Compound & Space group & Functional & Result \\
\hline
AgPd$_{2}$Sb$_{2}$ & C2/m & r2SCAN meta-GGA & mean Bader basin volume V$_{Bader}$ of Pd 18.7 Å³; mean Bader basin volume V$_{Bader}$ of Ag 18.4 Å³; mean Bader basin volume V$_{Bader}$ of Sb 23.1 Å³ \\
Ag3PdF6 & P21/c & r2SCAN meta-GGA & mean Bader basin volume V$_{Bader}$ of Ag 18.5 Å³; mean Bader basin volume V$_{Bader}$ of Pd 12.4 Å³; mean Bader basin volume V$_{Bader}$ of F 12.7 Å³ \\